Calculated properties

r²SCAN run on ZrTiPd (P4/nmm) finished: unit-cell edge length a = 3.190 Å, c-axis length = 10.62 Å
LDA run on AgGeSeS2 (C2/m, monoclinic), nanosheet, 2 layers thick finished: density of electronic states g(E) within roughly 0.2 eV on either side of the Fermi level = 0.550 states/eV per atom
PET-OMat-S (machine-learned potential) run on CuYSi (P-6m2, hexagonal) finished: E_form = -0.7 eV per atom
PBEsol run on ordered Cd0.5Hg0.5Sn0.5Si0.5P2 (Ama2, orthorhombic) finished: E_form = 0.0 eV per atom
PBEsol run on W2Ta3C5(010) (Immm, orthorhombic), slab thickness = 4.4 Å finished: density of electronic states g(E) within roughly 0.2 eV on either side of the Fermi level = 0.569 states/eV per atom
r²SCAN run on Ta4CN (C2/m, monoclinic), neutral point defect H(i), supercell size: 36 atoms finished: largest atomic shift in the host crystal = 0.070 Å
HSE06 run on In4BaSb2 (C2/m, monoclinic) (remark: doubtful: it includes the strain energy of another functional's geometry) finished: E_form = -0.3 eV per atom
r2SCAN-L run on Pd5ScAs (P4/mmm, tetragonal) finished: density of electronic states g(E) within roughly 0.4 eV on either side of the Fermi level = 0.260 states/eV per atom
LDA run on GeCSi6 (Cmm2, orthorhombic) (remark: doubtful: it includes the strain energy of another functional's geometry) finished: formation energy referenced to the Cmme phases of GeSi3 and CSi3 = -80.57 meV per atom
r²SCAN run on CdZn2S3 (Cmc21, orthorhombic) finished: mean atomic volume = 21 Å3/atom
r2SCAN+D3(BJ)-ATM+SOC run on ordered Cd0.25Zn0.75Te (P-4m2, tetragonal), neutral point defect Cd(Te) (next to 4 Zn), 32 atoms per supercell, pure elements as reference (remark: doubtful: it includes the strain energy of another functional's geometry) finished: defect formation energy = 3.6 eV
HISS run on W4TaSi10 (I4/mmm, tetragonal), point defect Ge(Si) (site 5 of 5), 10% Ge substitution finished: density of electronic states g(E) within roughly 0.4 eV on either side of the Fermi level = 0.121 states/eV per atom